Task: estimate the PBEsol result for ordered In0.5Ga0.5PO4 [No. 5].
Answer: formation energy per atom -2.08 eV per atom

Task: estimate the CHGNet 0.3.0 (machine-learned potential) result for CaMnSe2O8 [No. 12].
Answer: bulk modulus K 39 GPa

Q: What does HSE12 give for Zr2Fe2Al [No. 71] (-1.5% uniaxial strain along [100]) (remark: without LO-TO splitting)?
A: The highest Γ-point phonon frequency is 337 cm⁻¹.

Task: estimate the HSE06 result for ordered PbSe0.6Te0.4 [No. 71].
Answer: calculated VBM–CBM gap 0.80 eV

Q: What does HSE06 give for Zr2VCN [No. 5]?
A: The formation energy per atom is -0.98 eV per atom.

Q: What does LDA give for cubic barium fluoride [No. 225] (started as fluorite)?
A: The calculated VBM–CBM gap is 6.44 eV.
When it is measured, the band gap is 10.5 eV.

Q: What does r2SCAN give for MoFe2GaN [No. 123] (remark: without LO-TO splitting)?
A: The highest Γ-point phonon frequency is 637 cm⁻¹.

Task: estimate the HSE06 result for ordered Al0.25In0.25Ga0.5As0.75Sb0.25 [No. 38].
Answer: cell volume per atom 25.8 Å³ per atom

Task: estimate the PBEsol result for CeFeGe3 [No. 107] (+1% uniaxial strain along [001]) (remark: without LO-TO splitting).
Answer: highest Γ-point phonon frequency 329 cm⁻¹

Task: estimate the WC result for Nb2SnS3Se3 [P3m1].
Answer: calculated VBM–CBM gap 0.00 eV

Q: What does PBEsol give for CdPtSn2O6 [No. 65] (+1.5% uniaxial strain along [001])?
A: The cell volume per atom is 12.7 Å³ per atom.

Task: estimate the r2SCAN result for GeSi4C5 [I-4m2].
Answer: direction-averaged hole mass m_h (harmonic mean) 0.462 m_e

Q: What does PBEsol give for NbV2 [No. 227]?
A: The Poisson's ratio ν_H in the Hill approximation is 0.431, the longitudinal sound velocity v_l (polycrystalline) is 5.697 km s⁻¹, the polycrystalline transverse sound velocity is 1.981 km s⁻¹ and the elastic Debye temperature θ_D is 273.5 K.

Q: What does PBEsol+DMFT give for RuAl3 [No. 129]?
A: The largest lasting magnetic moment of any d shell in the paramagnetic regime is 0.204 Bohr magnetons, the max. d-shell μ_inst is 1.399 Bohr magnetons and the mass enhancement m*/m is 1.248.

Q: What does r2SCAN+rVV10 give for Sr2GeS4 [No. 11]?
A: The formation energy per atom is -1.72 eV per atom.

Q: What does PBEsol give for ordered Ta1.5Nb0.5W [No. 123]?
A: The DOS within ~0.2 eV of E_F is 0.945 states/eV per atom, the Drude plasma energy ħω_p averaged over directions is 7.261 eV, the unscreened plasma energy in the basal plane is 7.764 eV, the free-carrier plasma energy in the c direction is 6.134 eV, the direction-averaged ρλ is 5.956 10⁻¹⁶ Ω m² and the resistivity–mean free path product in the basal plane is 5.181 10⁻¹⁶ Ω m².

Task: estimate the PBEsol+U result for ordered Mg0.2Zn0.8Se0.2Te0.8 [No. 44] (+2.4% uniaxial strain along [001]).
Answer: calculated smallest valence-to-conduction band gap at the same k-point 1.258 eV

Task: estimate the MACE-MPA-0 (machine-learned potential) result for Co2HfSi2 [No. 139] (+3.6% shear strain between [100] and [001]).
Answer: E(ε) − E(0) 5.704 meV atom⁻¹ and σ_shear 3.750 GPa

Task: estimate the HSE12s result for ordered Sn0.5Ge2.5C [No. 35] (at 2 GPa).
Answer: calculated VBM–CBM gap 0.00 eV

Task: estimate the r2SCAN result for Sc2HfAlC [No. 123].
Answer: DOS within ~0.2 eV of E_F 0.372 states/eV per atom, Drude plasma energy ħω_p averaged over directions 3.284 eV, unscreened plasma energy in the basal plane 3.161 eV, free-carrier plasma energy in the c direction 3.517 eV, direction-averaged ρλ 20.44 10⁻¹⁶ Ω m² and resistivity–mean free path product in the basal plane 22.47 10⁻¹⁶ Ω m²

Q: What does r2SCAN+rVV10 give for SnMoS4 [Cm]?
A: The lowest zone-center optical phonon frequency (negative if imaginary) is 55.59 cm⁻¹.

Task: estimate the r2SCAN result for ordered ZnSn0.5Ge0.5Sb2 [No. 82].
Answer: cell volume per atom 30.0 Å³ per atom

Task: estimate the PBEsol result for TaZrVN3 [No. 143] (remark: without LO-TO splitting).
Answer: highest Γ-point phonon frequency 706 cm⁻¹

Task: estimate the PBEsol result for BaMgO2 [No. 129] (remark: doubtful).
Answer: direction-averaged hole mass m_h (harmonic mean) 1.460 m_e

Task: estimate the optB86b-vdW result for TaIrCoNi [No. 119].
Answer: DOS within ~0.2 eV of E_F 1.167 states/eV per atom, average v_F 2.557 10⁵ m/s, spin polarization ratio near the Fermi energy -36.47 % and highest spin moment of any atom 0.611 Bohr magnetons

Task: estimate the PBEsol result for CdZn7S5Se3 [P3m1].
Answer: cell volume per atom 21.0 Å³ per atom

Q: What does EAM (force field) give for Ti3Co2Cu [No. 123] (-1.5% biaxial strain in the (001) plane)?
A: The cell volume per atom is 14.3 Å³ per atom.

Q: What does PBEsol give for ordered Mg0.5Zn0.5S0.25Te0.75 [No. 25] (+3% uniaxial strain along [100])?
A: The calculated smallest valence-to-conduction band gap at the same k-point is 1.202 eV.

Q: What does LDA give for Al2Sn2Se3S [Fmm2] (-1.5% uniaxial strain along [010])?
A: The cell volume per atom is 24.0 Å³ per atom.

Q: What does PBEsol give for ZrMo2N3 [P4/nmm] (remark: without LO-TO splitting)?
A: The highest Γ-point phonon frequency is 607 cm⁻¹.

Q: What does MACE-MPA-0 (machine-learned potential) give for SrMg2Sn2 [I4/mmm] (-1.2% uniaxial strain along [110]) (remark: without LO-TO splitting)?
A: The highest Γ-point phonon frequency is 229 cm⁻¹.

Task: estimate the vdW-DF3-opt1 result for L12 zirconium trialuminide [No. 221] (at 3 GPa).
Answer: DOS within ~0.2 eV of E_F 0.449 states/eV per atom and average v_F 7.191 10⁵ m/s